DFT results

DFT-r2SCAN run on Ca2ZnWN4 (Pmn21) (remark: elastically unstable) finished: elastic stiffness constant C11 = 164 GPa, elastic stiffness constant C12 = 73.5 GPa, elastic stiffness constant C13 = 72.9 GPa, elastic stiffness constant C22 = 171 GPa, elastic stiffness constant C23 = 99.8 GPa, elastic stiffness constant C33 = 135 GPa
DFT-r2SCAN run on CaH₄P₂O₈ (monocalcium phosphate) (P1̄, no. 2) finished: elastic stiffness constant C44 = 22.5 GPa, elastic stiffness constant C55 = 25.3 GPa, elastic stiffness constant C66 = 11.8 GPa, elastic stiffness constant C14 = -2.4 GPa, elastic stiffness constant C15 = -16.2 GPa, elastic stiffness constant C16 = 1.3 GPa
DFT-r2SCAN run on BaMg₃Ga (P2₁/m, no. 11) finished: elastic stiffness constant C11 = 57.1 GPa, elastic stiffness constant C12 = 14.8 GPa, elastic stiffness constant C13 = 12.1 GPa, elastic stiffness constant C22 = 59.2 GPa, elastic stiffness constant C23 = 22.6 GPa, elastic stiffness constant C33 = 48.2 GPa
DFT-r2SCAN run on Sr₈MgIn₂ (Immm, no. 71) finished: elastic stiffness constant C44 = 11.7 GPa, elastic stiffness constant C55 = 17.1 GPa, elastic stiffness constant C66 = 14.5 GPa
DFT-r2SCAN run on BaMg₃Pt₂ (C2/m, no. 12) finished: elastic stiffness constant C11 = 100 GPa, elastic stiffness constant C12 = 45.1 GPa, elastic stiffness constant C13 = 40.1 GPa, elastic stiffness constant C22 = 89.2 GPa, elastic stiffness constant C23 = 44.3 GPa, elastic stiffness constant C33 = 83.7 GPa
DFT-r2SCAN run on Ba₂NiIrIn₄ (Amm2, no. 38) finished: elastic stiffness constant C44 = 25.5 GPa, elastic stiffness constant C55 = 26.9 GPa, elastic stiffness constant C66 = 47.1 GPa
DFT-r2SCAN run on Ta₄Nb₅Rh₂ (C2/m, no. 12) finished: elastic stiffness constant C46 = -2.8 GPa
r2SCAN+rVV10 run on Ag₃SbSe₂S₂ (C2, no. 5) finished: elastic stiffness constant C44 = 14.3 GPa, elastic stiffness constant C55 = 10.1 GPa, elastic stiffness constant C66 = 20.1 GPa, elastic stiffness constant C15 = -9.0 GPa, elastic stiffness constant C25 = -1.8 GPa, elastic stiffness constant C35 = 1.8 GPa
r2SCAN+U run on MnCr3(PO4)4 (Pm) finished: elastic stiffness constant C11 = 165 GPa, elastic stiffness constant C12 = 32.1 GPa, elastic stiffness constant C13 = 56.3 GPa, elastic stiffness constant C22 = 183 GPa, elastic stiffness constant C23 = 15.2 GPa, elastic stiffness constant C33 = 184 GPa
DFT-r2SCAN run on KAl(BH4)4 (Fddd) finished: elastic stiffness constant C44 = 6.9 GPa, elastic stiffness constant C55 = 7.8 GPa, elastic stiffness constant C66 = 7.2 GPa
DFT-r2SCAN run on BeZnSi₂P₄ (I4̄, no. 82) finished: elastic stiffness constant C16 = 0.8 GPa
r2SCAN+U+rVV10 run on WF₅ (tungsten pentafluoride) (C2/c, no. 15) finished: elastic stiffness constant C44 = 12.1 GPa, elastic stiffness constant C55 = 23.5 GPa, elastic stiffness constant C66 = 12.7 GPa, elastic stiffness constant C15 = -8.6 GPa, elastic stiffness constant C25 = 1.7 GPa, elastic stiffness constant C35 = -24.3 GPa
DFT-r2SCAN run on SnRuSe (P21/c) finished: elastic stiffness constant C44 = 29.6 GPa, elastic stiffness constant C55 = 28.3 GPa, elastic stiffness constant C66 = 54.5 GPa, elastic stiffness constant C15 = 13.6 GPa, elastic stiffness constant C25 = -11.1 GPa, elastic stiffness constant C35 = -20.3 GPa
DFT-r2SCAN run on Zr₄SnSb₇ (Pm, no. 6) finished: elastic stiffness constant C44 = 50.7 GPa, elastic stiffness constant C55 = 58.4 GPa, elastic stiffness constant C66 = 79.3 GPa, elastic stiffness constant C15 = -0.6 GPa, elastic stiffness constant C25 = -0.6 GPa, elastic stiffness constant C35 = 1.4 GPa
DFT-r2SCAN run on Y2SiB3 (Fmmm) finished: elastic stiffness constant C44 = 130 GPa, elastic stiffness constant C55 = 158 GPa, elastic stiffness constant C66 = 127 GPa
DFT-r2SCAN run on La₂Co₂Cu (Immm, no. 71) finished: elastic stiffness constant C11 = 118 GPa, elastic stiffness constant C12 = 44.7 GPa, elastic stiffness constant C13 = 60.2 GPa, elastic stiffness constant C22 = 143 GPa, elastic stiffness constant C23 = 44.1 GPa, elastic stiffness constant C33 = 86.4 GPa
r2SCAN+rVV10 run on Ag₃ZrTe₄ (P4̄3m, no. 215) finished: elastic stiffness constant C11 = 34.2 GPa, elastic stiffness constant C12 = 12.1 GPa, elastic stiffness constant C44 = 2.0 GPa
DFT-r2SCAN run on Mg2MoGa3 (Cmcm) finished: elastic stiffness constant C11 = 153 GPa, elastic stiffness constant C12 = 71.5 GPa, elastic stiffness constant C13 = 47.5 GPa, elastic stiffness constant C22 = 230 GPa, elastic stiffness constant C23 = 40.2 GPa, elastic stiffness constant C33 = 180 GPa
r2SCAN+rVV10 run on Sc₄SbTe₃ (Cmmm, no. 65) finished: elastic stiffness constant C44 = 22.6 GPa, elastic stiffness constant C55 = 72.9 GPa, elastic stiffness constant C66 = 22.9 GPa
DFT-r2SCAN run on CsNaTiO3 (Cmcm) finished: elastic stiffness constant C11 = 142 GPa, elastic stiffness constant C12 = 28.8 GPa, elastic stiffness constant C13 = 21.9 GPa, elastic stiffness constant C22 = 68.1 GPa, elastic stiffness constant C23 = 37.9 GPa, elastic stiffness constant C33 = 222 GPa
r2SCAN+rVV10 run on TeSe₂ (R3̄m, no. 166) finished: elastic stiffness constant C11 = 81.3 GPa, elastic stiffness constant C12 = 24.1 GPa, elastic stiffness constant C13 = 14.1 GPa, elastic stiffness constant C33 = 32.7 GPa, elastic stiffness constant C44 = 6.9 GPa, elastic stiffness constant C14 = -1.5 GPa
DFT-r2SCAN run on fcc neodymium finished: elastic stiffness constant C11 = 45.6 GPa, elastic stiffness constant C12 = 27.3 GPa, elastic stiffness constant C44 = 25.0 GPa
r2SCAN+rVV10 run on CuGaP₂Cl₄ (Ccce, no. 68) finished: elastic stiffness constant C11 = 27.4 GPa, elastic stiffness constant C12 = 5.8 GPa, elastic stiffness constant C13 = 13.1 GPa, elastic stiffness constant C22 = 27.2 GPa, elastic stiffness constant C23 = 8.7 GPa, elastic stiffness constant C33 = 21.2 GPa
DFT-r2SCAN run on Zn₃V₂O₈ (zinc orthovanadate) (C2/c, no. 15) finished: elastic stiffness constant C46 = 5.0 GPa
DFT-r2SCAN run on Ni₂CuZn₅ (I4/mmm, no. 139) finished: elastic stiffness constant C11 = 216 GPa, elastic stiffness constant C12 = 76.8 GPa, elastic stiffness constant C13 = 133 GPa, elastic stiffness constant C33 = 162 GPa, elastic stiffness constant C44 = 90.6 GPa, elastic stiffness constant C66 = 37.6 GPa
DFT-r2SCAN run on SrCaSn2 (Pmc21) finished: elastic stiffness constant C44 = 20.2 GPa, elastic stiffness constant C55 = 31.8 GPa, elastic stiffness constant C66 = 26.2 GPa
r2SCAN+rVV10 run on As2S3 (Pnma) finished: elastic stiffness constant C44 = 27.2 GPa, elastic stiffness constant C55 = 13.9 GPa, elastic stiffness constant C66 = 3.8 GPa
DFT-r2SCAN run on Cu₆OF₁₁ (P1, no. 1) finished: elastic stiffness constant C44 = 13.2 GPa, elastic stiffness constant C55 = 26.7 GPa, elastic stiffness constant C66 = 38.7 GPa, elastic stiffness constant C14 = 0.0 GPa, elastic stiffness constant C15 = -8.8 GPa, elastic stiffness constant C16 = -10.2 GPa
DFT-r2SCAN run on AgMnO₄ (silver permanganate) (P2₁/c, no. 14) finished: elastic stiffness constant C11 = 46.3 GPa, elastic stiffness constant C12 = 27.9 GPa, elastic stiffness constant C13 = 33.0 GPa, elastic stiffness constant C22 = 46.0 GPa, elastic stiffness constant C23 = 25.3 GPa, elastic stiffness constant C33 = 67.7 GPa
DFT-r2SCAN run on ErFeB₄ (Pbam, no. 55) finished: elastic stiffness constant C11 = 531 GPa, elastic stiffness constant C12 = 80.5 GPa, elastic stiffness constant C13 = 69.0 GPa, elastic stiffness constant C22 = 519 GPa, elastic stiffness constant C23 = 73.5 GPa, elastic stiffness constant C33 = 378 GPa
DFT-r2SCAN run on La₂NiAgZn (P2₁/m, no. 11) finished: elastic stiffness constant C44 = 7.3 GPa, elastic stiffness constant C55 = 19.8 GPa, elastic stiffness constant C66 = 18.8 GPa, elastic stiffness constant C15 = 0.7 GPa, elastic stiffness constant C25 = 5.7 GPa, elastic stiffness constant C35 = 5.1 GPa
DFT-r2SCAN run on Nd5As2O10Cl (C2/m) finished: elastic stiffness constant C44 = 17.9 GPa, elastic stiffness constant C55 = 44.3 GPa, elastic stiffness constant C66 = 51.2 GPa, elastic stiffness constant C15 = 12.1 GPa, elastic stiffness constant C25 = 2.0 GPa, elastic stiffness constant C35 = 13.2 GPa